DFT results

When the surface reaction CH₃N(CH₂)CH₂C(CH₃)(O)O_ads → CH₃N(CH₂)CH₂_ads + CH₃C(O)O_ads over Cu(111) is calculated with harmonic transition-state theory on rev-vdW-DF2 (remark: this method missed its lab check on barriers), the log10 kf(200 °C) in s⁻¹ is 8.2, the log10 kf(300 °C) in s⁻¹ is 9.3, the log10 kf(400 °C) in s⁻¹ is 10.0 and the log10 of the site-normalized backward rate constant in s⁻¹ at unit coverages, 300 °C is 3.0. When a ligand-transfer intermediate in the gas-phase reaction RhCl₃ + Al(C₂H₅)₃ → Rh(C₂H₅)Cl₂ + Al(C₂H₅)₂Cl (singlet, with both the old and the new bonds) is calculated with ωB97X-D3(BJ) (remark: a ground state's spin is unsure), the entropy change from the isolated reactants at 298 K and 1 bar is -219.9 J/(mol K). When the Si vacancy at the C core of the basal 90° Shockley partial in SiC [P63mc] (4H polytype, Burgers vector 1/3⟨1-100⟩, line along ⟨11-20⟩, glide plane (0001), core structure: glide set, with the single-period reconstruction, one defect per 12.3 Å of line) is calculated with DFT-r2SCAN (remark: not checked against measurements; a neighbour fills the vacancy at the core or in the bulk), the (+2/+1) transition level above the bulk valence band maximum for the defect at the dislocation core is 0.83 eV, the (+1/0) transition level above the bulk valence band maximum for the defect at the dislocation core is 0.84 eV, the +2/+1 charge-state transition energy in the bulk crystal, away from the dislocation, referenced to the bulk valence band edge is 0.93 eV, the +1/-1 charge-state transition energy in the bulk crystal, away from the dislocation, referenced to the bulk valence band edge is 1.42 eV, the -1/-2 charge-state transition energy in the bulk crystal, away from the dislocation, referenced to the bulk valence band edge is 2.01 eV and the -2/-3 charge-state transition energy in the bulk crystal, away from the dislocation, referenced to the bulk valence band edge is 2.33 eV. We ran r2SCAN on rescaled PBEsol geometries on a freestanding 1.74-nm-diameter nanowire oriented along the [100] direction of CoAl (cobalt monoaluminide) [Pm3̄m, no. 221] (60 atoms per repeat, as Al30Co30, 300 K, current along the wire) (remark: not checked against measurements; the k-mesh may miscount a channel) and found that its ballistic conductance Gb is 14.4 G₀, its G_ballistic/A is 0.467 ×10¹⁵ S/m², its ballistic conductance per unit area normalised by its bulk value is 1.12, its conductivity relative to bulk at the same constant relaxation time is 0.913 and its relative contribution of the higher-conductance spin channel to the ballistic conductance is 50 %. When an In atom (bonded to 6 O; 3.56 Å from the defect) at interstitial H (charge -1; as H on metal; nearest metals Zn at 1.7 Å, In at 1.8 Å, Zn at 2.9 Å, Ga at 3.2 Å and In at 3.4 Å) in amorphous phase of InGaZnO₄ (270 K/ps quench) is calculated with DFT-r2SCAN (remark: such values missed their lab check, which had only other elements; a learned potential made the glass; usually not the lowest form at this charge; includes a lasting rearrangement of the glass; the sign means little, as η is near 1), the QCC C_Q for In-115 is -179 MHz and the ηQ is 0.91. We ran r2SCAN+rVV10 on the etch step (*NH)SiF3 + HF(g) + H2O(g) → *NH2 + H2O(g) + SiF4(g) (HF breaking the last Si-N back bond, with H2O as the proton's relay) on α-cristobalite SiO₂(101) slab terminated by 4.9 single Si–OH groups per nm² of surface (1.63 nm² cell) and found that its E_HOMO (slab, before reaction, vs. vacuum) is -7.82 eV, its lowest unoccupied level of the slab relative to the vacuum level before reaction is -1.64 eV, its E_HOMO − E_vac of the slab (after the step, any gaseous product desorbed) is -7.46 eV and its lowest unoccupied orbital energy ε_LUMO of the slab relative to E_vac (post-step, any volatile product removed) is -1.42 eV. When WSi₂ (tungsten silicide) [I4/mmm, no. 139] (C11b structure, in uniaxial strain normal to (001), lateral lattice held) is calculated with DFT-r2SCAN (remark: past the first instability in r2SCAN), the lowest phonon frequency at 12% tensile strain (small-supercell wavevectors, translational modes excluded, negative if imaginary) is -1.78 THz. When the reaction CH2* → CH* + H* on Ru(10-15) is calculated with r2SCAN+rVV10//rev-vdW-DF2 (remark: the same calculation in rev-vdW-DF2 missed its lab check), the intrinsic activation energy of the surface step, from the adsorbed reactant is 0.34 eV. We ran DFT-r2SCAN on Ti on Si's site next to interstitial H in β-Si3N4 [P63/m] (charge +1) (remark: such values missed their lab check) and found that its initial-state N 1s core-level binding energy shift relative to the pristine crystal for an atom 1.1 Å from the defect center is 1.70 eV, its initial-state N 1s core-level binding energy shift relative to the pristine crystal for an atom 1.9 Å from the defect center is 0.43 eV, its initial-state N 1s core-level binding energy shift relative to the pristine crystal for an atom 2.3 Å from the defect center is 0.57 eV, its initial-state N 1s core-level binding energy shift relative to the pristine crystal for an atom 2.4 Å from the defect center is 1.08 eV, its initial-state N 1s BE shift vs. pristine bulk (one atom at 2.8 Å from the defect center, lower-valued of 2 distinct environments there) is 0.30 eV and its N 1s BE shift vs. defect-free bulk in the initial-state approximation (single atom 2.8 Å from the defect centre, higher-valued of 2 environments at this distance) is 0.81 eV. We ran r2SCAN+rVV10 on a free-standing (010) film of 6 cation layers cut from monoclinic (P21/c) ZrO2 (with 1 H2O taken up on each face per 27 Å² cell) (remark: not checked against measurements; sensitive to the arrangement of H) and found that its ECN of cation layer 1 from the higher-vacuum-level face is 6.1, its ECN of cation layer 2 from the higher-vacuum-level face is 6.6, its ECN of cation layer 3 from the higher-vacuum-level face is 6.7, its ECN of cation layer 4 from the higher-vacuum-level face is 6.7, its ECN of cation layer 5 from the higher-vacuum-level face is 6.7 and its ECN of cation layer 6 from the higher-vacuum-level face is 6.2. We ran HSE06 on r2SCAN geometries on an O atom (bonded to 1 Ga and 3 Zn; 3.11 Å from the defect) at interstitial H (charge -1; as a hydroxyl; nearest metals Ga at 2.4 Å, Zn at 2.4 Å, Zn at 2.7 Å, Zn at 3.1 Å and Zn at 3.2 Å) in amorphous Ga-Zn-O with Ga:Zn = 1:1 (remark: such values missed their lab check; a learned potential made the glass; metals trap two of the electrons, and in HSE06 such forms are almost never as stable as charge +1; includes a lasting rearrangement of the glass) and found that its nuclear quadrupole coupling constant C_Q of ¹⁷O is -1.95 MHz. We ran r2SCAN with HSE06 band edges on Zr on Ga's site in β-Ga2O3 [C2/m] (on the 4i site with 6 O neighbours at a mean 2.00 Å) (remark: this method missed its lab check) and found that its most positive stable charge state is 1 e and its lowest stable charge state is 0.00 e.